We ran r2SCAN meta-GGA on La2Rh4In3 in No. 64 and found that its colour CIELAB (L*) is 78, its colour CIELAB (a*) is 0.00, its colour CIELAB (b*) is 4 and its colour CIELAB (C*) is 4.
When Ca3Zn2Si2 in No. 12 is calculated with r2SCAN meta-GGA, the colour CIELAB (L*) is 76, the colour CIELAB (a*) is -1, the colour CIELAB (b*) is 2 and the colour CIELAB (C*) is 2.
When VGaAl2 in No. 139 is calculated with r2SCAN meta-GGA, the colour CIELAB (L*) is 80, the colour CIELAB (a*) is -2, the colour CIELAB (b*) is 1 and the colour CIELAB (C*) is 2.
We ran r2SCAN meta-GGA on CaY3Zn4 in P4/mmm and found that its colour CIELAB (L*) is 75, its colour CIELAB (a*) is 0.00, its colour CIELAB (b*) is -1 and its colour CIELAB (C*) is 1.
We ran r2SCAN meta-GGA on Y2Ni3P in No. 69 and found that its colour CIELAB (L*) is 83, its colour CIELAB (a*) is 0.00, its colour CIELAB (b*) is 4 and its colour CIELAB (C*) is 4.
When Ta2NbBe9 in R-3m is calculated with r2SCAN meta-GGA, the colour CIELAB (L*) is 76, the colour CIELAB (a*) is 2, the colour CIELAB (b*) is 2 and the colour CIELAB (C*) is 3.
We ran r2SCAN meta-GGA on CuZr4S8 in No. 216 and found that its colour CIELAB (L*) is 67, its colour CIELAB (a*) is 2, its colour CIELAB (b*) is 7 and its colour CIELAB (C*) is 8.
When La2Mo2C3 in No. 12 is calculated with r2SCAN meta-GGA, the colour CIELAB (L*) is 73, the colour CIELAB (a*) is 4, the colour CIELAB (b*) is 6 and the colour CIELAB (C*) is 7.